With r2SCAN, we obtain for orthorhombic Ca3AgAu2PSb2 (Amm2, no. 38) an avg. distance from Au to its 12 NNs of 3.156 Å.
With r2SCAN, we obtain for NiAu2Ag3Pd6In3 (Cm) an avg. distance from Au to its 12 NNs of 2.863 Å and an avg. distance from Ni to its 12 NNs of 2.839 Å.
Calculations on orthorhombic TiPt5Au3 (Imm2, no. 44) with r2SCAN yield an avg. distance from Au to its 12 NNs of 2.830 Å.
With r2SCAN, we obtain for Mg2Pd5Ag4Au (Cm) an avg. distance from Au to its 12 NNs of 2.843 Å and an avg. distance from Ag to its 12 NNs of 2.837 Å.
Calculations on orthorhombic Ag3AuGa3 (Amm2, no. 38) with r2SCAN yield an avg. distance from Au to its 12 NNs of 2.893 Å.
With r2SCAN, we obtain for monoclinic Ni2AuAg3Pd6In3 (Cm, no. 8) an avg. distance from Au to its 12 NNs of 2.830 Å and an avg. distance from Ni to its 12 NNs of 2.791 Å.
Calculations on CuAuAg3 (C2/c) with r2SCAN yield an avg. distance from Au to its 12 NNs of 2.844 Å and an avg. distance from Cu to its 12 NNs of 2.838 Å.
With PBEsol, we obtain for orthorhombic Mg3PdAu5Zn3 (Imm2, no. 44) an avg. distance from Au to its 12 NNs of 2.886 Å.
With r2SCAN, we obtain for orthorhombic Ag3Au5Ga6 (Amm2, no. 38) an avg. distance from Au to its 12 NNs of 2.959 Å.
Calculations on Ir2Ni10CuAu3 (Pmmm) with PBEsol yield an avg. distance from Au to its 12 NNs of 2.599 Å.
With PBEsol, we obtain for FeCoNiAu3 (Pm) an avg. distance from Au to its 12 NNs of 2.719 Å.
Calculations on orthorhombic Pd3Cu2Au3 (Amm2, no. 38) with r2SCAN yield an avg. distance from Au to its 12 NNs of 2.787 Å.